First-principles data

According to r2SCAN, Ta2C [Pbcn] has an elongation of the equilibrium morphology of 1.06, an equilibrium crystal shape (ECS) flatness of 1.01, a largest {hkl} Wulff area fraction of 33 %, a weighted surface energy of the Wulff shape of 3.17 J/m², an energy of formation of a 5 nm nanocrystal of -0.300 eV atom⁻¹ and a Wulff shape sphericity Ψ of 0.95.
According to the study of doping limits (r2SCAN+rVV10, against HSE06's band edges), LiGe3SbTe5 [R3m, rhombohedral] has a lowest Fermi level attainable by p-type doping, referenced to the VBM of 0.21 eV and an n-type Fermi-level pinning position below the conduction band edge of 0.953 eV.
According to r2SCAN, antiperovskite La3InN has a formation energy per atom of -1.04 eV atom⁻¹.
At the HSE06 level, Mo9O26 [P2/c] shows a theoretical minimum direct band gap of 0.10 eV, a theoretical band gap with SOC of 0.08 eV and a density of 4.22 g/cm3.
At the r2SCAN0 level, Ba11Sr4LuO16 [I4/mmm, tetragonal] shows a mean atomic volume of 19.4 A^3/atom.
At the RPBE level, TaPd12Sn3(114) [P4/mmm, tetragonal] shows an electron work function of 4.63 eV.
At the band alignment in G0W0 (on r2SCAN's bands) level, Al4CON2(110) [I-42m, tetragonal] (remark: from the mean of two faces 0.6 eV apart) shows a G₀W₀ ionisation potential (IP) of 6.77 eV and a G0W0 electron affinity of the most stable surface of 3.08 eV.
According to r2SCAN, scheelite-type LaAsO4(101) has a surface formation energy of 1.00 J/m².
According to r2SCAN+rVV10, MnP-type RhAs has a density of 9.56 g/cm3, an energy relative to competing phases of 14 meV/atom, an E_coh per atom of 4.98 eV atom⁻¹ and a N(E_F) of 0.42 per eV per atom. In experiments on RhAs (Pnma), the density is 9.72 g/cm³ (cherepanovite, natural mineral with minor Ru, Pt, Ni, calculated from X-ray cell).
At the r2SCAN level, CuAl7 [Fm-3m, cubic] shows a formation energy per atom of -0.01 eV atom⁻¹.
At the r2SCAN+U level, Ni16TiSi15O48 [P1, triclinic] shows a shear modulus of 58 GPa and a Young's modulus E of 150 GPa.
At the r2SCAN+rVV10 level, ZrTeSe [P21/m] shows a total magnetic moment per atom of 0.00 Bohr magnetons per atom.
According to HSE06+D3, ordered CdSe0.2S0.8 [R3m, rhombohedral] has a total magnetic moment per atom of 0.00 Bohr magnetons per atom.
At the r2SCAN level, the (11-20) surface of Nb4Ru [R-3m] (remark: on (11−20), O next to Nb, H to Nb and Ru) shows a r2SCAN H2O* dissociation barrier of 0.31 eV, an energy of the H2O dissociation transition state with the r2SCAN functional of -0.478 eV and a r2SCAN dissociative adsorption energy of H2O (adjacent fragments) of -2.27 eV.
At the DD-r2SCANH with spin-orbit coupling level, orthorhombic LaInO3 [Pnma, orthorhombic] shows a theoretical E_gap of 5.24 eV.
At the r2SCAN level, the point defect v_Ba[0] in Ba3Si6O12N2 [P-3, trigonal] shows a change in total supercell magnetisation on introducing a vacancy of 0.15 Bohr magnetons.